At the LDA level, RbCaH3 (Pm-3m) (+0.8% biaxial strain in the (001) plane) (remark: doubtful) shows a reciprocal of the direction-averaged inverse hole effective mass of 1.448 m0.
According to GGA-PBEsol, tricalcium tungstate (P21/c) (+0.5% biaxial strain in the (100) plane) (remark: doubtful) has a reciprocal of the direction-averaged inverse hole effective mass of 3.986 m0.
According to r²SCAN, Na2LiRhH6 (P-3m1) (remark: doubtful) has a reciprocal of the direction-averaged inverse hole effective mass of 3.440 m0.
According to r²SCAN, CdIn2SiO6 (R3) (remark: doubtful) has a reciprocal of the direction-averaged inverse hole effective mass of 2.642 m0.
According to r²SCAN+rVV10, PbSn4O9 (C2) has a reciprocal of the direction-averaged inverse hole effective mass of 1.922 m0.
At the GGA-PBEsol level, Ba3SSe2 (Immm) (+3% shear strain between [001] and [100]) shows a reciprocal of the direction-averaged inverse hole effective mass of 0.484 m0, a strain energy E_s of 3.941 meV per atom and a stress in shear of 1.236 GPa.
At the r²SCAN+D3(BJ) level, ScSbSe3 (P21/m) (-0.8% biaxial strain in the (001) plane) shows a reciprocal of the direction-averaged inverse hole effective mass of 0.595 m0, a strain energy E_s of 1.016 meV per atom and an average of the two in-plane principal stresses (tension taken as positive) of -0.784 GPa.
At the EV93 level, Sr3In2O5Se (P4/mmm) (remark: doubtful) shows a reciprocal of the direction-averaged inverse hole effective mass of 1.237 m0.
At the BEEF-vdW level, Ba2SBr2 (R-3m) shows a reciprocal of the direction-averaged inverse hole effective mass of 1.795 m0, a shear modulus (VRH average) of 7.21 GPa, an E_VRH of 18.63 GPa, a C11 of 36.94 GPa and a C12 of 12.19 GPa.
According to mBJ, Ba2Lu2O5 (P4/mmm) (remark: doubtful) has a reciprocal of the direction-averaged inverse hole effective mass of 1.849 m0.
At the r²SCAN+rVV10 level, carbon diselenide (Pa-3) (at 1 GPa) shows a reciprocal of the direction-averaged inverse hole effective mass of 0.962 m0.
At the AK13 level, K2AlH5 (P4/mmm) shows a reciprocal of the direction-averaged inverse hole effective mass of 2.027 m0.
At the TM level, In2GeS5 (P1) shows a reciprocal of the direction-averaged inverse hole effective mass of 0.874 m0.
According to HLE16, Cu4Zn2SiGeSe4Te4 (Amm2) (remark: doubtful: the gap is so narrow that the bands may be inverted) has a reciprocal of the direction-averaged inverse hole effective mass of 0.241 m0.
At the r²SCAN+D3(BJ) level, C14H8O2 (P21/c) shows a reciprocal of the direction-averaged inverse hole effective mass of 3.972 m0.
According to SOGGA11, C4H4O2 (P21) (at 1 GPa) (remark: doubtful) has a reciprocal of the direction-averaged inverse hole effective mass of 3.356 m0.